Simulation summary

LDA gives tin at the aluminum position (SnAl) (site 1 of 4) in ordered AlP₀.₂₅As₀.₇₅ in #160 (in-plane biaxial strain of +3%, (0001) orientation (pseudocubic {111}), 1-in-16 substitution) (remark: doubtful) a net spin moment of the cell of 0.007 μB and a largest spin moment on one atom of 0.001 μB.
PBE gives a neutral Sn vacancy (site 1 of 3) in Sn3Ge5 in P3m1 (32-atom cell) (remark: doubtful) a net spin moment of the cell of 0.199 μB and a largest spin moment on one atom of 0.011 μB.